{"formula": "zinc-blende InAs", "case": "substitutional Cl impurity at the As site, in the q = +2 charge state", "xc": "r2SCAN meta-GGA", "Cl displacement from the ideal lattice site [Å]": 0.00}